HCOOH adsorption on GaN(0001) covered by NH2 on 0.75 and NH3 on 0.25 of the top Ga atoms, coverage 0.95 per nm², reacted: split into CHO2 (unbound) and H (on N), 1 O-H bond opened | RPBE-D3//r²SCAN+rVV10 (remark: not checked against measurements; the slab has an unscreened polarization field; other products may be lower) | reactive adsorption energy from the gas (negative if exothermic): -0.78 eV
reactant complex of the gas-phase ligand exchange Cu(iPr-amd) + SiCl4 → CuCl + SiCl3N(C(CH3)(NCH(CH3)2))(CH(CH3)2), singlet; iPr-amd: N,N'-diisopropylacetamidinate | ωB97M-V//ωB97X-D3(BJ) (remark: not checked against measurements) | enthalpy relative to the separated reactants at 298 K: -53.8 kJ/mol
β-Si3N4(0001) with 6.0 NH2 and 6.0 NH per nm², C atom (in a molecule with no bond to the surface; bonded to 3 H and C; one of 2 alike) of intact adsorbed Hf(MeCp)2Me(OMe), coverage 0.67 per nm² | r²SCAN+rVV10 | bond length d(C-H): 1.09 Å | d_C-C: 1.49 Å | z − z(top heavy atom of the adsorbate-free surface): 2.5 Å
Si(SiH3)3-H + HO2⁻ reaction (aqueous Si-H oxidation, cluster model of Si), stepwise oxidation, etchant concentration 1 mol/L, no extra explicit H2O | ωB97M-V/C-PCM//B3LYP-D4 (remark: this method missed its lab check; with so few waters the separated reactants lie too high, so the etchant seems too reactive) | Gibbs energy change ΔG for forming the prereaction complex from the separated reactants at 25 °C: 30.0 kJ/mol | G_rel of the intermediate (adduct, 25 °C, separated reactants as reference): -35.5 kJ/mol | ΔG(separated reactants → product complex) at 25 °C: -436.4 kJ/mol
insertion SnCl2(g) + SiCl2(g) → Sn(SiCl3)Cl(g) | ωB97X-D3(BJ) | 298 K reaction entropy at 1 bar: -158.8 J/(mol K) | ΔZPVE from reactants to products: 5.9 kJ/mol
TiSi2 in Cmcm, No. 63, molybdenum at the silicon position (MoSi), lowest-energy inequivalent site, rich limits bounded by the elemental phases or spontaneous vacancy formation, competing compounds not considered | RPBE on r²SCAN geometries (remark: not checked against measurements) | heat of solution of bulk molybdenum at the Ti-rich limit: 0.55 eV | heat of solution of bulk molybdenum at the Si-rich limit: 1.24 eV
GaP, vanadium hopping between interstitial positions, path: the lowest for long-range travel, charge 0 | r²SCAN (remark: not checked against measurements) | ΔP_min, lowest principal value of the transition-state elastic dipole tensor less the orientational average of the ground-state one (P > 0 for expansion): 1.7 eV | intermediate principal value of the saddle-point elastic dipole tensor relative to the orientation-averaged ground state (positive = expansive): 6.5 eV | maximum eigenvalue of the elastic dipole difference P_saddle − ⟨P_gs⟩, with ⟨ ⟩ the average over orientations (positive = expansive): 6.5 eV
hafnon (HfSiO4), yttrium at the hafnium position (YHf), total magnetization (μB): 1 for q = 0, 0 for q = -1 | DD-r²SCAN (remark: such values missed their lab check) | reorganization energy in charge state 0, from the optimized geometry of charge state -1: 0.85 eV | Huang–Rhys S of the final charge state 0 after a vertical transition at the geometry of charge state -1: 23 | effective phonon energy ħΩ in charge state 0, along the 0/-1 configuration coordinate: 28 meV | reorganization energy in charge state -1, from the optimized geometry of charge state 0: 1.76 eV | Huang–Rhys S of the final charge state -1 after a vertical transition at the geometry of charge state 0: 48 | effective phonon energy ħΩ in charge state -1, along the 0/-1 configuration coordinate: 32 meV
isolated Co adatom on Cu(111) whose top layer contains Mg at a fraction of 1/4 | transition-state theory on RPBE with r²SCAN+rVV10's prefactor (remark: not checked against measurements; the added element's arrangement is assumed) | rate constant k_hop(25 °C) per path, easiest direction: 180 s⁻¹ | rate constant k_hop(100 °C) per path, easiest direction: 22000 s⁻¹ | rate constant k_hop(250 °C) per path, easiest direction: 5.6e+06 s⁻¹ | rate constant k_hop(400 °C) per path, easiest direction: 1.2e+08 s⁻¹
amorphous In-Zn oxide (In:Zn = 1:2), O atom (bonded to 4 In; 2.78 Å from the defect) at an O vacancy (charge 0; the missing O was bonded to 2 In and 2 Zn; nearest metals In at 1.5 Å, Zn at 1.9 Å, Zn at 2.4 Å, In at 2.5 Å and Zn at 2.9 Å) | LAK on r²SCAN geometries (remark: such values missed their lab check; a learned potential made the glass; includes a lasting rearrangement of the glass) | NQCC C_Q for ¹⁷O: 1.84 MHz
defective BaZrO3 in the perovskite structure with 1 O vacancy and 2 Zr-site Sc per 8 f.u., most stable configuration found, relaxed to zero stress, Amm2, a_pc ≤ b_pc ≤ c_pc | LDA (remark: the same calculation in r2SCAN+rVV10 missed its lab check; functionals disagree on whether it's polar; the cell is polar, so this may be a frozen ferroelectric's response) | soft-mode frequency ω_s in the a direction: 124 cm-1 | soft-mode frequency along the b axis: 124 cm-1 | ω_soft (E ∥ c): 104 cm-1 | soft-mode fraction of the ionic dielectric constant along a: 0.15 | soft-mode fraction of the ionic dielectric constant along b: 0.15 | Δε_soft/ε_ion along c: 0.44
yttrium-doped tetragonal HfO2 (space group P42/nmc) with Y on 12.5% of its cation sites and compensating vacancies on 3.12% of its O sites, epitaxially strained to the (111) plane of the polar phase at -2% biaxial strain, in its own lowest-energy orientation, single Hf28Y4O62 SQS | r²SCAN+rVV10 (remark: the tetragonal cell is distorted, and is tetragonal only on average) | average volume per cation: 33.03 Å³ | in-plane film stress, averaged over the two in-plane directions (tensile > 0): -3.5 GPa